{"compound": "α-cristobalite SiO2(101) with 4.9 Q3 silanols per nm²", "system": "etch step (*NH)(*O)2SiF + HF(g) + NH3(g) → (*O)2SiF2···*NH2 + NH3(g) (HF adding across the Si-N back bond, with NH3 as the proton's relay; NH in place of one of the site's O neighbours), 1.63 nm² cell", "method": "RPBE//r²SCAN+rVV10", "remark": "r2SCAN+rVV10 missed its lab check on barriers; a higher saddle may lie on the way; the saddle covers only a later part of the step; the saddle covers only part of the step", "reverse barrier from the adsorbed products [eV]": 0.25}
{"compound": "otherwise adsorbate-free Si0.5Ge0.5(001) 2×1 surface, epitaxially strained to Si (−2.0%)", "system": "reaction Si2H5* → SiH2* + SiH3* (decomposition of an adsorbed fragment; the group's SiH3 moves to a surface Si atom that is two bonds from its site, and its Si atom bonds to a surface Ge atom that is two bonds from its site) at the two atoms of one dimer (Si-Si2H5 and Si-H), 2.36 nm² cell", "method": "r²SCAN+rVV10", "remark": "this method missed its lab check on barriers; a lower path may exist; one random arrangement of the alloy; other bonds change too; the product isn't quite the equation's; the reference surface isn't in its lowest form", "activation energy of the reverse reaction [eV]": 0.34}
{"compound": "amorphous Si3N4 with 4.3 NH2 and 4.3 NH per nm²", "system": "etch step (*N)3Si(NH2) + HCl(g) → (*N)2SiCl(NH2) + *NH (HCl breaking the Si-N back bond), at a site where one Si atom starts bonded to N at 1.73, N at 1.73, N at 1.79, N at 1.79 Å, 1.16 nm² cell", "method": "rev-vdW-DF2//r²SCAN+rVV10", "remark": "r2SCAN+rVV10 missed its lab check on barriers; a higher saddle may lie on the way; its edge-sharing tetrahedra may be unusually reactive; one patch of a glass that a learned potential made; one site of one small amorphous model; the saddle covers only a later part of the step; the saddle covers only part of the step; the surface is metastable, as it has a lower form", "activation energy of the reverse reaction [eV]": 0.02}